Calculated properties

low-density a-InGaZnO4 model with ρ = 5.24 g·cm⁻³, Zn atom (bonded to 4 O; 3.08 Å from the defect) at interstitial H (charge +1; as a hydroxyl; nearest metals Ga at 2.4 Å, Ga at 2.5 Å, Zn at 2.9 Å, Zn at 3.1 Å and Ga at 3.2 Å) / r2SCAN (remark: such values missed their lab check; a learned potential made the glass) / ⁶⁷Zn NQCC (C_Q) 17.4 MHz / EFG tensor asymmetry 0.80
clean (0001) surface of ruthenium, reaction Ru(chd)(CO)3 → Ru(chd)(CO)2* + CO* (Ru(chd)(CO)3 = tricarbonyl(1,3-cyclohexadiene)ruthenium) at a full inhibitor layer of bis(dimethylamino)dimethylsilane (bound by SiMe2(NMe2)2 → SiC6H17N2* + ½ H2; 1.9 per nm²), 1.57 nm² periodic slab, gas held at 10 Pa / transition-state theory on optB88-vdW//r2SCAN+rVV10 (remark: not checked against measurements; from a constrained structure, not a true saddle; the inhibitors move aside, over an unknown barrier; the rate leaves out the wait in a deeper state, so may be far too fast; the top may be a constrained point on the way into the layer; with estimated vibrations) / Arrhenius Ea of the reaction from the adsorbed state at 250 °C 0.93 eV / log10(k/s⁻¹) from the adsorbed state at 250 °C 3.1 / lg(k_rev/s⁻¹), T = 250 °C -11.8 / decadic logarithm of the reaction probability per incident molecule at 250 °C -9.1
quartz (SiO2) in No. 154, Mg(Si)–N(O), charge 0, spin 1/2, about C1 symmetry, nucleus: Si with 3 O at 1.59 to 1.62 Å and 1 N at 1.79 Å, 1.79 Å from the atom with the most spin / DD-PBE0 on HSE06 geometries / local spin population from Voronoi analysis 0.010 electrons
hydroxylated monoclinic HfO2(-111), with 2.3 terminal OH and 2.3 bridging OH per nm², etch step *Hf + *OH + HCl(g) + H2O(g) → *Hf-Cl + H2O(g) + H2O(g) (HCl turning OH into H2O, with H2O as the proton's relay), 1.31 nm² cell / ωB97M-V//r2SCAN+rVV10 (remark: not checked against measurements) / combined adsorption energy of the two reactant molecules before reaction (negative = exothermic) -1.47 eV / ΔE_rxn (separated reactants → separated products) -0.19 eV / ΔE_rxn (separated reactants → separated products, most favourable site found) -0.50 eV / ΔE_rxn (separated reactants → adsorbed products, before desorption) -2.78 eV